Simulation summary

At the LDA level, the Si_Ge^0 defect in Si2CGe (No. 115) ((001) biaxial strain ε = -1% (indexed on the ordered crystal's axes), 32 atoms per cell) shows a density of states within about 0.4 eV of the Fermi level of 0.140 states/eV per atom.